Simulation summary

Within DFT (PBEsol), TiMnFe2 (space group P4/mmm, No. 123) is found to have a net magnetic moment μ of 0.81 μB per atom. Ti4Mn3Pd (space group P4/mmm, No. 123) was studied in OFR2, where its net magnetic moment μ equals 0.08 μB per atom.